Calculations on Ni incorporated on the B sublattice (NiB) in BN (boron nitride) (space group F-43m, #216) (charge -1, spin 1, about Cs symmetry, nucleus: B with 4 N at 1.51 to 1.59 Å, 2.58 Å from the atom with the most spin, mean of 2 alike) with HSE06 yield a ¹¹B quadrupolar coupling constant C_Q of -0.58 MHz, an asymmetry parameter η of 0.44, a spin-up minus spin-down electron count in the atom's Voronoi cell of 0.004 electrons, a l = 0 projected spin population in the atom's PAW sphere of -0.001 electrons and a spin-up minus spin-down p occupation in the atom's PAW sphere of -0.003 electrons.